formula	symmetry	system	theory	remark	overall ΔE per removed atom [eV]
ZnCl2 (bulk)	Pna21	etch reaction ZnCl2(s) + 2 C2H6(g) → Zn(C2H5)2(g) + 2 HCl(g)	r2SCAN+rVV10	-	4.96
bare (-111) surface of monoclinic HfO2	-	reaction Hf* + 4 iPrOH(g) → Hf vacancy holding 4 H + Hf(OiPr)4(g) at a top Hf atom (originally bonded to 6 O), simulation cell with a 1.31 nm² cross-section parallel to the surface	r2SCAN+rVV10	this method missed its lab check on which materials etch; the last uptake includes an O atom's return to its site	-0.72
CoO (bulk)	Fm-3m	etch reaction CoO(s) + 2 Hacac(g) → Co(acac)2(g) + H2O(g)	r2SCAN+rVV10	another spin state is close in energy	0.18
bare bixbyite In2O3(111) surface	-	reaction In* + 3 HCl(g) + 2 pyridine(g) → In vacancy holding 3 H + InCl3(py)2(g) (py = pyridine) at a top In atom (originally bonded to 5 O), simulation cell with a 1.78 nm² cross-section parallel to the surface	rev-vdW-DF2//r2SCAN+rVV10	not checked against measurements	-3.39
MnCl2 (bulk)	R-3m	etch reaction MnCl2(s) + CH4(g) → MnCl(CH3)(g) + HCl(g)	r2SCAN+rVV10	-	4.39
fluorinated m-ZrO2(-111) with 18.0 F/nm²	-	reaction Zr* + 4 F* + SiH4(g) → Zr vacancy + ZrHF3(g) + SiH3F(g) at a top Zr atom (originally bonded to already come out onto the surface, 6.4 Å from its site, and has 6 F), on a reconstructed surface, cell area 1.33 nm²	RPBE//r2SCAN+rVV10	r2SCAN+rVV10 missed its lab check on which materials etch; the surface has many rebuilt forms, and lower ones may exist; the surface is metastable, as it has a lower form	2.03
LaF3 (0001)	-	reaction La* + 3 F* + HNMe2(g) → La vacancy + LaF2(NMe2)(g) + HF(g) at a top La atom (originally bonded to 9 F), simulation cell with a 1.33 nm² cross-section parallel to the surface	rev-vdW-DF2//r2SCAN+rVV10	r2SCAN+rVV10 missed its lab check on which materials etch	6.77
F-terminated wurtzite ZnO(10-10) with 11.9 F/nm²	-	reaction Zn* + 2 F* + SiBr4(g) → Zn vacancy + ZnFBr(g) + SiFBr3(g) at a top Zn atom (originally bonded to 4 F and 1 O), simulation cell with a 1.34 nm² cross-section parallel to the surface	HSE06-D3(BJ)//r2SCAN+rVV10	r2SCAN+rVV10 missed its lab check on which materials etch; the surface is metastable, as it has a lower form	1.27
amorphous HfF4 (a-HfF4)	-	reaction Hf* + 4 F* + Hacac(g) → Hf vacancy + HfF3(acac)(g) + HF(g) at a top Hf atom (originally bonded to 6 F), simulation cell with a 1.39 nm² cross-section parallel to the surface	HSE06-D3(BJ)//r2SCAN+rVV10	r2SCAN+rVV10 missed its lab check on which materials etch; one site of one small amorphous model	2.43
ZrO2 (bulk)	P21/c	etch reaction ZrO2(s) + 4 Hacac(g) → Zr(acac)4(g) + 2 H2O(g)	HSE06-D3(BJ)//r2SCAN+rVV10	only r2SCAN+rVV10 has a lab check's verdict	0.34
ScF3 (bulk)	Pm-3m	etch reaction ScF3(s) + 2 HNMe2(g) → ScF(NMe2)2(g) + 2 HF(g)	r2SCAN+rVV10	-	6.37
amorphous AlF3 (a-AlF3)	-	reaction Al* + 3 F* + HCl(g) → Al vacancy + AlF2Cl(g) + HF(g) at a top Al atom (originally bonded to 5 F), simulation cell with a 1.39 nm² cross-section parallel to the surface	rev-vdW-DF2//r2SCAN+rVV10	r2SCAN+rVV10 missed its lab check on which materials etch; one site of one small amorphous model	3.92